crystal & symmetry & method & optical reflectivity R at 450 nm [%] & optical reflectivity R at 550 nm [%] & optical reflectivity R at 633 nm [%] & optical reflectivity R at 650 nm [%] \\
\hline
ordered Zr$_{0.5}$Ti$_{0.5}$Fe & P4/mmm & r2SCAN & 51 & 50 & 50 & 50 \\